Simulation summary

Task: estimate the DFT-HSE06 result for orthorhombic AsCs2InTe [No. 46].
Answer: calculated band gap 2.0 eV

Task: estimate the DFT-HSE06 result for triclinic Al4As2O11 [No. 2].
Answer: calculated band gap 4.8 eV

Q: What does r²SCAN+rVV10 give for rhombohedral HoNaTe2 [No. 166] (remark: 4f levels left out)?
A: The calculated band gap is 1.5 eV.

Task: estimate the DFT-r2SCAN result for trigonal DyMg2Rh3 [No. 164] (remark: 4f levels left out).
Answer: calculated band gap 0.0 eV

Q: What does DFT-r2SCAN give for tetragonal Be4Fe5OsSi6 [No. 123]?
A: The calculated band gap is 0.0 eV.

Q: What does DD-RSH-CAM with spin-orbit coupling give for tetragonal AgGaMg2Se4 [No. 121]?
A: The calculated band gap is 3.1 eV.

Q: What does DFT-HSE06 give for tetragonal AlRu4SiTaTi [No. 123]?
A: The calculated band gap is 0.4 eV.

Q: What does r²SCAN+U give for BeTiBO4 [Aea2]?
A: The calculated band gap is 1.9 eV.

Task: estimate the an optimally tuned hybrid with spin-orbit coupling result for cubic CsK2Sb.
Answer: calculated band gap 2.0 eV
Experiment gives CsK2Sb (Fm-3m) a band gap of 1.0 eV (cubic, p-type photocathode).

Q: What does DFT-HSE06 give for hexagonal RbS2Sc [No. 194]?
A: The calculated band gap is 2.8 eV.

Task: estimate the DFT-r2SCAN result for cubic B3Ga3O13Zn4 [No. 218].
Answer: calculated band gap 3.1 eV

Q: What does DFT-HSE06 give for monoclinic Be2O8Si3 [No. 5]?
A: The calculated band gap is 7.5 eV.

Task: estimate the DFT-HSE06 result for Be2PtS3 [P-4m2].
Answer: calculated band gap 2.5 eV

Task: estimate the r²SCAN+D4 result for rhombohedral Mo2P5Si2 [No. 160].
Answer: calculated band gap 0.0 eV

Q: What does DFT-HSE06 give for orthorhombic S2Sb2Te [No. 62]?
A: The calculated band gap is 1.8 eV.

Q: What does DFT-HSE06 give for monoclinic Mo2O8SnW [No. 12]?
A: The calculated band gap is 2.1 eV.